First-principles data

With r²SCAN, we obtain for CeAsO4 (No. 88) (remark: doubtful: it includes the strain energy of another functional's geometry) a heat of formation of -2.59 eV per atom.

Calculations on A15 V3Sb with PET-OMAD-S (machine-learned potential) yield a heat of formation of -0.26 eV per atom.

With PET-OMAD-S (machine-learned potential), we obtain for a sheet of ordered W0.5Mo0.5S2 a heat of formation of -0.94 eV per atom.

Calculations on KAgAl2F8 (No. 65) with PET-MAD-S 1.6+D3(BJ) (machine-learned potential) yield a heat of formation of -3.31 eV per atom.

With GGA-PBE, we obtain for NiGe2 (No. 164) a heat of formation of -0.03 eV per atom.

With PET-OMat-S (machine-learned potential), we obtain for ordered Sn0.375Ge0.375Si0.25 (No. 25) a heat of formation of 0.11 eV per atom.

Calculations on La2PbSnO6 (No. 148) with GGA-PBE yield a heat of formation of -2.39 eV per atom.

Calculations on Sr2CrAlO5 (No. 46) with PBE+U yield a heat of formation of -3.07 eV per atom.

Calculations on ordered MnS0.8Se0.2 (No. 160) with GGA-PBEsol yield a heat of formation of -0.32 eV per atom.

Calculations on TaNbC (No. 156) (P3m1 order with 10% unlike pairs) with MACE-MPA-0 (machine-learned potential) yield a heat of formation of -0.58 eV per atom.

With LDA, we obtain for Au2Ni3In2 (Cm) a heat of formation of 0.00 eV per atom.

Calculations on WMoS2Se2 (Pm) with r²SCAN+D3(BJ) yield a heat of formation of -0.85 eV per atom.